r²SCAN+rVV10 run on orthorhombic SrCaMn₄Ge₄ (strontium calcium manganese germanide) [No. 65] finished: near-Fermi-level density of states (DOS, window half-width ≈ 0.2 eV) = 0.360 states/eV per atom, spin polarization around the Fermi energy = 23.12 %, largest atomic spin magnetic moment = 3.960 μ_B